Calculated properties

MgCd2Zn3Te6 in Cm / PET-OMat-S (machine-learned potential) / Voigt–Reuss–Hill shear modulus 16.01 GPa / E_Hill 41.98 GPa / ν_H 0.311 / longitudinal acoustic velocity (polycrystalline average) 3.369 km s⁻¹ / transverse sound velocity v_t of the polycrystalline aggregate 1.764 km s⁻¹ / Debye temperature from elastic constants 184.0 K
orthorhombic NbTa5Mo6 in Immm / PET-OMat-S (machine-learned potential) / Voigt–Reuss–Hill shear modulus 58.65 GPa / E_Hill 161.6 GPa / ν_H 0.378 / longitudinal acoustic velocity (polycrystalline average) 4.807 km s⁻¹ / transverse sound velocity v_t of the polycrystalline aggregate 2.131 km s⁻¹ / Debye temperature from elastic constants 279.3 K
hexagonal TiNb2AlC2 in P63/mmc, lattice parameters set to TiMo2AlC2 values / MACE-MPA-0 (machine-learned potential) / Voigt–Reuss–Hill shear modulus 156.2 GPa / E_Hill 402.4 GPa / elastic stiffness constant C11 520.4 GPa / elastic stiffness constant C12 244.9 GPa / elastic stiffness constant C13 215.0 GPa / elastic stiffness constant C33 469.1 GPa
monoclinic BeSnPSb in Cc / PET-MAD-S 1.6 (machine-learned potential) / Voigt–Reuss–Hill shear modulus 39.62 GPa / E_Hill 97.78 GPa / ν_H 0.234 / longitudinal acoustic velocity (polycrystalline average) 4.804 km s⁻¹ / transverse sound velocity v_t of the polycrystalline aggregate 2.832 km s⁻¹ / Debye temperature from elastic constants 325.9 K